Computed values

orthorhombic Al2Zn2Fe3Mn (space group #69); PBEsol; ΔE_mix vs. P4/mmm Fe2ZnAl and P4/mmm Mn2ZnAl -6.176 meV/atom; Poisson's ratio (Voigt–Reuss–Hill average) 0.317; longitudinal sound velocity v_l (polycrystalline) 5.844 km/s; polycrystalline transverse sound velocity 3.026 km/s; Debye temperature from elastic wave velocities 437.3 K